First-principles data

formula & system & theory & remark & min E_seg vs. substitutional solute in bulk IrAl (E_seg < 0: segregation favored) [eV] \\
\hline
Cu substituting for Al at the Σ3 (111)[1-10] symmetric tilt grain boundary in IrAl with the CsCl structure & one solute atom per 0.62 nm² & r2SCAN meta-GGA & not checked against measurements & 0.76 \\